## Mg2AuSn (F-43m)
r²SCAN results
density of states within about 0.2 eV of the Fermi level: 0.466 states/eV per atom
mean Fermi velocity: 10.03 10⁵ m/s

## TiTaC2 (Pmmn), uniaxial strain ∥ [100]: +0.8%
r2SCAN+SOC results
density of states within about 0.2 eV of the Fermi level: 0.285 states/eV per atom
energy relative to the unstrained cell: 1.150 meV/atom
uniaxial stress, positive in tension: 4.222 GPa